{"compound": "double perovskite barium manganese tungstate", "space_group": "Fm-3m", "method": "r2SCAN+U", "stabilisation energy of the lowest-energy order found (collinear or non-collinear) with respect to the candidate's own magnetic order [meV per magnetic atom]": 0.0, "energy gain of noncollinear order at fixed geometry [meV per magnetic atom]": 0.0, "stabilisation energy of non-collinear magnetic order with respect to the lowest-energy collinear order [meV per magnetic atom]": 0.0, "noncoplanar stabilization energy relative to the most stable coplanar or collinear spin configuration [meV per magnetic atom]": 0.0, "energy of the FM state above the lowest magnetic order (collinear or noncollinear) [meV per magnetic atom]": 8, "magnetisation with non-collinear order allowed [T]": 0.00}